Computed values

HSE06 (relaxed in HSE06) predicts that interstitial H2 in a-InGaZnO4 (cooling rate 3 K/ps) (remark: a learned potential made the glass; not checked against measurements) has a standard deviation over sites beside voids of the lowest single-hop barrier (charge 0, from H2 to one H on metal and a hydroxyl) of 0.25 eV and a standard deviation over sites beside voids of the lowest single-hop barrier (charge 0, H2 moves to another place) of 0.38 eV.